Computed values

crystal  space group  method  calculated DD-RSH-CAM direct–fundamental gap difference E_g,dir − E_g [eV]
calcite-type magnesium carbonate  -  DD-RSH-CAM  0.36
Ga₃AsTe₂Se  Cm  DD-RSH-CAM with spin-orbit coupling  0.00